monoclinic Tb2PdGe2 [C2/m, No. 12], (31-3) surface; r²SCAN; specific surface energy 1.1 J m-2
monoclinic CuAsO4 [C2/c, No. 15], (110) surface; r²SCAN; specific surface energy 0.6 J m-2
ZnV2O6 [C2/m], (20-1) surface; r²SCAN; specific surface energy 0.8 J m-2
MnFe3Si4 [R3], (11-20) surface; r²SCAN; specific surface energy 2.0 J m-2
Nd5Si3C [P63/mcm], (0001) surface; r²SCAN; specific surface energy 0.8 J m-2
hexagonal ScRuSi [P-62m, No. 189], (10-11) surface; r²SCAN; specific surface energy 2.2 J m-2
monoclinic LaY3S6 [P21/m, No. 11], (30-1) surface; r²SCAN; specific surface energy 0.6 J m-2
Y6Mg5Sn [Cmmm], (130) surface; r²SCAN; specific surface energy 1.1 J m-2
tetragonal Sc2MoO6 [P42/mnm, No. 136], (110) surface; r²SCAN; specific surface energy 0.8 J m-2
rhombohedral PbSnTe2 [R-3m, No. 166], (01-18) surface; r²SCAN+rVV10; specific surface energy 0.4 J m-2
trigonal InSb4Te7 [P-3m1, No. 164], (0001) surface; r²SCAN+rVV10; specific surface energy 0.2 J m-2
Pd3Ge2 [Cmcm], (110) surface; RPBE; specific surface energy 0.8 J m-2
hexagonal Ta3AlC2 [P63/mmc, No. 194], (0001) surface; r²SCAN; specific surface energy 2.6 J m-2
β-Nb2C, (10-11) surface; r²SCAN; specific surface energy 2.8 J m-2
cubic TiMoTc2 [Fm-3m, No. 225], (110) surface; r²SCAN+rVV10; specific surface energy 3.4 J m-2
TaNb2Mo2 [Cmcm], (010) surface; r²SCAN; specific surface energy 2.6 J m-2
tetragonal SrTi2Nb2O6 [P4/mmm, No. 123], (101) surface; r²SCAN; specific surface energy 1.6 J m-2
tetragonal Ba2ZrSe2S2 [I4/mmm, No. 139], (001) surface; r²SCAN+rVV10; specific surface energy 0.4 J m-2
tetragonal Y3Fe4GaO12 [I-42d, No. 122], (110) surface; r²SCAN+U; specific surface energy 2.0 J m-2
triclinic Mn6Fe7 [P-1, No. 2], (001) surface; r²SCAN; specific surface energy 2.1 J m-2
orthorhombic La5Au2As [Pbam, No. 55], (210) surface; r²SCAN+rVV10; specific surface energy 1.0 J m-2
tetragonal Pd5PtSi [P4/mmm, No. 123], (101) surface; r²SCAN; specific surface energy 1.6 J m-2
cubic Mo3Ni [Pm-3n, No. 223], (321) surface, spin-paired calculation; r²SCAN; specific surface energy 3.0 J m-2
hexagonal Ti2Ge [P63/mmc, No. 194], (11-20) surface; r²SCAN; specific surface energy 1.7 J m-2